First-principles data

| Crystal | Method | Remark | Result |
|---|---|---|---|
| P$\bar{6}$m2 LiPd(10$\bar{1}$0)/P6$_{3}$/mmc RhTe(10$\bar{1}$0) stack | r2SCAN+rVV10 | - | work of separation 2.06 J/m²; shortest distance across 2.65 Å; contact potential -0.24 eV |
| Pnma PtSi(100)/Fm$\bar{3}$m NbN(100) stack | r2SCAN+rVV10 | - | work of separation 2.45 J/m²; shortest distance across 1.82 Å; contact potential 2.14 eV |
| P2$_{1}$/c La$_{2}$Si$_{2}$O$_{7}$(011)/Pm$\bar{3}$m LaAlO$_{3}$(110) stack | r2SCAN+rVV10 | - | work of separation 1.22 J/m²; shortest distance across 1.87 Å; interface dipole -3.42 eV |
| Fm$\bar{3}$m NaI(110)/P4$_{3}$2$_{1}$2 Cu$_{2}$S(100) stack | r2SCAN+rVV10 | - | work of separation 0.30 J/m²; shortest distance across 2.64 Å; interface dipole -0.67 eV |
| Ru(0001) bonded to Li-terminated LiAlO$_{2}$(101) | r2SCAN+rVV10 | this method failed a lab check: a work of adhesion's change between two substrates | work of separation 0.86 J/m²; work of adhesion (at most twice the metal's surface energy) 0.86 J/m²; contact angle 137 degrees |
| Pt(111) bonded to MgSiN$_{2}$(100) | r2SCAN+rVV10 | this method failed its lab check | work of separation 2.56 J/m²; work of adhesion (at most twice the metal's surface energy) 2.56 J/m²; contact angle 77 degrees |
| Sn(100) bonded to V-terminated VB$_{2}$(0001) | r2SCAN+rVV10 | - | work of separation 3.59 J/m²; work of adhesion (at most twice the metal's surface energy) 1.19 J/m²; contact angle 0 degrees; spacing 2.18 Å |
| Pnma BaCu$_{2}$Se$_{2}$(100)/Pm$\bar{3}$m KMgH$_{3}$(110) stack | r2SCAN+rVV10 | - | work of separation 1.29 J/m²; shortest distance across 1.55 Å; interface dipole 2.10 eV |
| Pnma PdSi(111)/F$\bar{4}$3m GaSb(110) stack | r2SCAN+rVV10 | this method failed a lab check: work of separation | work of separation 1.34 J/m² |
| R$\bar{3}$ NiTiO$_{3}$(0001)/P$\bar{4}$2$_{1}$m BaSe$_{3}$(100) stack | r2SCAN+rVV10 | - | work of separation 0.50 J/m²; shortest distance across 2.48 Å; interface dipole 0.43 eV |
| F$\bar{4}$3m AlP(110)/I$\bar{4}$2d CuAlSe$_{2}$(110) stack, coincidence cell 2 | r2SCAN+rVV10 | - | work of separation 0.63 J/m²; shortest distance across 2.24 Å; interface dipole 0.06 eV |
| W(110) bonded to polar orthorhombic hafnia-type ZrO$_{2}$(100) | r2SCAN+rVV10 | this method failed a lab check: a work of adhesion's change between two substrates | work of separation 2.20 J/m²; work of adhesion (at most twice the metal's surface energy) 2.20 J/m²; contact angle 116 degrees |